Computed values

When an isolated pair of neutral O and Bi atoms (lowest electronic state found, the interaction energy over the bare nuclei's repulsion) is calculated with scalar-relativistic r²SCAN (remark: not checked against measurements), the V(r)/[Z₁Z₂e²/(4πε₀r)] at a separation of 0.2 Å is 0.218, the V(r)/[Z₁Z₂e²/(4πε₀r)] at a separation of 0.25 Å is 0.170, the V(r)/[Z₁Z₂e²/(4πε₀r)] at a separation of 0.3 Å is 0.132, the V(r)/[Z₁Z₂e²/(4πε₀r)] at a separation of 0.35 Å is 0.104, the V(r)/[Z₁Z₂e²/(4πε₀r)] at a separation of 0.4 Å is 0.0838 and the V(r)/[Z₁Z₂e²/(4πε₀r)] at a separation of 0.45 Å is 0.0682.